Sb$_{2}$OS$_{2}$, isolated sheet / HSE / ionization energy: 5.91 eV
β-H$_{2}$CdO$_{2}$, -0.5% uniaxial strain along [0001] / r²SCAN+D3(BJ)-ATM / static permittivity: 7.5
ZrTiH$_{2}$ (space group Pm) / GGA-PBEsol / density of states within about 0.4 eV of the Fermi level: 0.640 states/eV per atom
cubic SrZrO$_{3}$ (space group Pm$\bar{3}$m), at 3 GPa / PET-MAD-S 1.6 (machine-learned potential) (remark: without LO-TO splitting) / top optical phonon: 583 cm-1
Ti$_{4}$W$_{3}$IrSi$_{8}$ (space group Pm) / GGA-PBEsol / volume: 14.1 Å³/atom
GeSnSe$_{4}$, isolated sheet / HSE / electron affinity: 5.36 eV
Si$_{4}$GeSn$_{3}$ (space group Cm), -1.2% biaxial strain in the (001) plane / PET-OMat-S (machine-learned potential) / energy relative to the unstrained cell: 2.086 meV/atom / mean in-plane stress, positive in tension: -1.110 GPa
Ti$_{2}$VMoSi$_{8}$ (space group C222), +6.75% shear strain between [100] and [001] / r²SCAN / density of states within about 0.4 eV of the Fermi level: 0.343 states/eV per atom